aqueous [HfF3(OH)(H2O)2], octahedral, singlet | B3LYP-D4/C-PCM with no outer waters | shortest bond length from Hf to F: 1.980 Å | longest bond length from Hf to F: 2.008 Å | bond length from Hf to hydroxide: 1.994 Å | bond length from Hf to water: 2.289 Å
[HfF<sub>7</sub>]3- (solvent: water), capped trigonal prismatic, singlet | B3LYP-D4/C-PCM with no outer waters | shortest bond length from Hf to F: 2.085 Å | longest bond length from Hf to F: 2.115 Å